DFT results

Calculations on ZnGaAsPo (10-10) (P6<sub>3</sub>mc, hexagonal) with r²SCAN yield a γ<sub>surf</sub> of 0.4 J/m2.

Calculations on MnPd<sub>4</sub>H (Cmmm, orthorhombic) with r²SCAN yield a shear modulus of 53 GPa and a modulus of elasticity in tension of 145 GPa.

Calculations on Cu<sub>2</sub>TiO<sub>4</sub> (I4<sub>1</sub>/amd, tetragonal) with r²SCAN yield a largest local moment of 0.66 Bohr magnetons, a magnetization of 0.00 T and a min(E<sub>non</sub>-FM) − E<sub>FM</sub> of -13 meV per magnetic atom.

With r2SCAN+rVV10, we obtain for Sc<sub>4</sub>RuIrCuCd (P4/mmm, tetragonal) an average volume per atom of 18 Å³ per atom.